Calculated properties

Calculations on Ge2 Si1 Sn1 (Pm) (+2% uniaxial strain along [010]) with r²SCAN yield a lowest zone-center optical phonon frequency (negative if imaginary) of 51.19 1/cm.
Calculations on Ru1 Ta1 V1 W1 (P4mm) (-4.5% uniaxial strain along [110], other dimensions held) with r²SCAN yield a lowest zone-center optical phonon frequency (negative if imaginary) of 121.1 1/cm.
Calculations on Be1 Cd3 S2 Se2 (R3m) with r²SCAN yield a lowest zone-center optical phonon frequency (negative if imaginary) of 28.48 1/cm, a one-third of the trace of the high-frequency dielectric tensor of 5.819 and a direction-averaged n(0) of 2.412.
Calculations on Cd1 Rh1 Ru1 Sn1 (F-43m) with PBEsol yield a lowest zone-center optical phonon frequency (negative if imaginary) of 157.1 1/cm.
With PBEsol, we obtain for KRbLi2ZrTe4 (P2) a lowest zone-center optical phonon frequency (negative if imaginary) of 30.68 1/cm.
With rVV10, we obtain for At1 Cl3 (Cmc2_1) (+5.4% shear strain between [100] and [001]) (remark: doubtful: it relaxed to a cell whose proportions differ from the given one's by over 8%) a lowest zone-center optical phonon frequency (negative if imaginary) of 38.53 1/cm.
With PET-OMAD-S (machine-learned potential), we obtain for Ca1 Ir1 Sn1 (P4/nmm) (at 3 GPa) a lowest zone-center optical phonon frequency (negative if imaginary) of 86.92 1/cm.
Calculations on Au1 Pd4 Sn1 (C2/m) (+1.5% uniaxial strain along [001]) with HSE06 yield a lowest zone-center optical phonon frequency (negative if imaginary) of 93.93 1/cm.